With DFT-HSE06, we obtain for a molybdenum interstitial in 4H-silicon carbide [P6_3mc] (net spin 2 μB at charge +2 and 1 μB at charge +1) (remark: the spin is unsure) a ΔQ in the one-dimensional configuration coordinate diagram (+2/+1) of 0.64 amu^½ Å and a max. atomic displacement, +2/+1 of 0.04 Å. Calculations on a zirconium monovacancy in HfZrO4 (HZO) [Pc] (net spin 0 μB at charge -2 and 1 μB at charge -3, in a metastable form at charge -3) with DD-r²SCAN (remark: one charge is never the lowest (negative U)) yield a ΔQ in the one-dimensional configuration coordinate diagram (-2/-3) of 5.57 amu^½ Å and a max. atomic displacement, -2/-3 of 1.06 Å.